When NbCo2Ni (P4/mmm) is calculated with r2SCAN, the volume dependence of the magnetic moment, ∂ln m/∂ln V is 2.36 and the inverse volume compressibility is 234 GPa.

When Pa2NpO6 (P-3m1) is calculated with r²SCAN+U, the mean atomic volume is 13.8 Å^3/atom.

We ran GW (G0W0 from r²SCAN) on Ba3ScRhO6 (R-3c) and found that its computed bandgap is 4.03 eV.

We ran r²SCAN+rVV10 on CoVTe2 (P21/c) and found that its enthalpy of formation is -0.31 eV per atom.

When AlV4Te8 (F-43m) is calculated with r²SCAN+rVV10, the linear pressure coefficient of Eg is -69.7 meV/GPa, the computed ∂Eg/∂(ln V) is 3.53 eV, the computed dE_g^dir/d ln V is 3.54 eV, the volume dependence of the magnetic moment, ∂ln m/∂ln V is 0.49 and the inverse volume compressibility is 50.7 GPa.

We ran r²SCAN+rVV10 on Cs4CuAgP2 (C2/m) and found that its modulus of the copper nuclear quadrupole coupling e²Qq/h is 54.6 MHz, its highest pure quadrupole resonance frequency of copper is 27.4 MHz, its electric field gradient Vzz at Ag is -24.5 ×10²¹ V/m², its silver electric field gradient (EFG) asymmetry parameter is 0.04, its electric field gradient Vzz at P is 2.51 ×10²¹ V/m² and its phosphorus electric field gradient (EFG) asymmetry parameter is 0.19.

We ran r2SCAN on YMoGe3 (P63/mmc) and found that its rigidity modulus is 48.3 GPa, its modulus of elasticity is 128 GPa, its Poisson ratio is 0.33, its volumetric mass density is 7.08 g/cm3, its inverse volume compressibility is 123 GPa and its universal elastic anisotropy (AU) is 0.73.

When La6OsO12 (R-3) is calculated with r2SCAN, the E_coh (SOC) is 6.63 eV per atom.

When Sr3LuRhO6 (R-3c) is calculated with r2SCAN, the formation energy relative to the convex hull is 0.0 meV per atom, the atomisation energy per atom is 5.76 eV per atom and the volumetric mass density is 6.86 g/cm3.

When C17H12ClNO5 (P-1) is calculated with r²SCAN+rVV10 shifted to the HSE06 gap, the principal refractive index at 589 nm (22° from b) is 1.66, the refractive index at 589 nm in a direction 38° from the a axis is 1.83 and the principal index of refraction at λ = 589 nm with vibration direction 40° from c is 2.04.

When Mg14CoMnO16 (Pmmm) is calculated with r²SCAN+U, the enthalpy of formation is -2.86 eV per atom.

When TeS2O8 (C2/m) is calculated with r²SCAN+rVV10 shifted to the HSE06 gap, the absorption threshold for vertical transitions at α = 1 μm⁻¹ is 3.22 eV, the computed optical absorption onset relative to Eg is 0.12 eV, the absorption threshold for vertical transitions at α = 10 μm⁻¹ is 3.98 eV, the linear absorption coefficient (direct transitions, 589 nm) is 0.00 per μm and the theoretical maximum power conversion efficiency of a 0.5 μm thick solar cell from direct absorption is 2.6 %.